| formula | symmetry | system | functional | remark | result |
|---|---|---|---|---|---|
| hexagonal niobium disilicide | P6222 | point defect Bi_Nb | DFT-r2SCAN | not checked against measurements | heat of solution of bismuth (references: bulk Bi and bulk Nb) 6.85 eV |
| Ir atom dissolved interstitially in amorphous GeO2 | - | total charge +2, EF halfway between the band edges, sample mean over cells with the metal at each cell's lowest-energy site | r2SCAN+rVV10 on r2SCAN geometries | not checked against measurements; a learned potential made the glass | dissolution energy relative to bulk Ir 3.66 eV; solution energy relative to an isolated Ir atom -3.92 eV |